Calculated properties

[r²SCAN] Sc-site S at the commensurate Al3Sc(111)/TaN(0001) heterointerface, with TaN in the WC structure type and N-terminated, one solute atom per 0.87 nm², matched at 1:4 surface cells, rotated by 0°, TaN strained by -1.6% and -1.6% (remark: not checked against measurements; an idealized interface, with no sites tried inside the TaN; the conductor would break within itself first; the fracture surfaces are metastable): free-surface segregation energy (substitutional, bulk Al3Sc reference, solute on the Al3Sc fracture face, negative = binding) = -2.14 eV
[r²SCAN] Al substituting for Sc at the coincidence interface of Al3Sc(111) with Si-terminated 3C-SiC(111), one antisite atom per 1.16 nm², matched at 4:13 surface cells, rotated by 13.9°, SiC strained by 4.1% and 4.1% (remark: not checked against measurements; an idealized interface, with no sites tried inside the SiC; the conductor would break within itself first; includes a transfer of charge that parted faces wouldn't have): free-surface segregation energy from a substitutional site in bulk Al3Sc (negative if bound) (antisite atom on the SiC fracture surface) = -1.36 eV